HSE06 predicts that an Al–Ta defect pair (Al_Zr–Ta_Zr) in monoclinic ZrO2 in P21/c, monoclinic (charge -1, spin 1/2, about C1 symmetry, nucleus: Zr with 7 O at 2.04 to 2.28 Å, 3.4 Å from the atom with the most spin) has a spin density integrated over the atom's Voronoi cell of 0.007 electrons, a site-projected net spin of s character (PAW sphere) of 0.002 electrons and an atomic d spin population ρd (PAW sphere) of 0.005 electrons.

r2SCAN on HSE06 geometries gives a Be substitutional on Si in 4H-SiC in P63mc, hexagonal (4H polytype, charge 0, spin 1, on the hexagonal site of Si, about Cs symmetry, nucleus: Si with 4 C at 1.87 to 1.90 Å, 1.87 Å from the atom with the most spin, mean of 2 alike, the lower in isotropic coupling's size of 2 such) a spin density integrated over the atom's Voronoi cell of 0.006 electrons.

r2SCAN on HSE06 geometries predicts that a N–Si defect pair (N_As–Si_Ga) in zinc-blende GaAs in F-43m, cubic (charge 0, spin 1/2, about Cs symmetry, nucleus: Ga with 4 As at 2.45 to 2.48 Å, 7.59 Å from the atom with the most spin, mean of 2 alike) (remark: this charge is never the stable one; probably depends on the cell's size) has a spin density integrated over the atom's Voronoi cell of 0.018 electrons.

HSE06 gives a Si–Si defect pair (Si_Hf–Si_Hf) in ferroelectric orthorhombic HfO2 (charge -1, spin 1/2, about C1 symmetry, nucleus: Si with 6 O at 1.79 to 1.87 Å, part of the defect, 3.12 Å from the atom with the most spin) (remark: this charge is never the stable one; the electron may be partly the host's own) a spin density integrated over the atom's Voronoi cell of 0.011 electrons, a site-projected net spin of s character (PAW sphere) of 0.004 electrons, a local p-channel spin population (PAW-sphere projection) of 0.004 electrons and an atomic d spin population ρd (PAW sphere) of 0.002 electrons.

PBEsol on HSE06 geometries gives a Se–Ni defect pair (Se_Si–Ni_i) in diamond cubic Si (charge +1, spin 1/2, about Cs symmetry, nucleus: Si with 3 Si at 2.33 to 2.35 Å and 1 Se at 2.46 Å, 4.14 Å from the atom with the most spin) (remark: probably depends on the cell's size) a spin density integrated over the atom's Voronoi cell of 0.082 electrons.

PBEsol on HSE06 geometries gives a Mg–Sr defect pair (Mg_Hf–Sr_Hf) in ordered Hf0.5Zr0.5O2 in Pc, monoclinic (polar orthorhombic phase, Hf and Zr in alternate (001) planes, charge -1, spin 1/2, about C1 symmetry, nucleus: Sr with 7 O at 2.32 to 2.49 Å, part of the defect, 3.2 Å from the atom with the most spin) (remark: this charge is never the stable one) a spin density integrated over the atom's Voronoi cell of 0.011 electrons.

DD-PBE0 on HSE06 geometries predicts that a P–Ti defect pair (P_Si–Ti_Si) in β-Si3N4 in P63/m, hexagonal (charge 0, spin 1/2, about C1 symmetry, nucleus: Si with 4 N at 1.67 to 1.76 Å, 2.95 Å from the atom with the most spin) has a spin density integrated over the atom's Voronoi cell of 0.005 electrons.

HSE06 predicts that Hf on Al's site next to La on Al's site in α-Al2O3 in R-3c (charge +2, spin 1/2, about C1 symmetry, nucleus: Hf with 6 O at 1.99 to 2.08 Å, part of the defect, 5.39 Å from the atom with the most spin) has a spin density integrated over the atom's Voronoi cell of 0.000 electrons.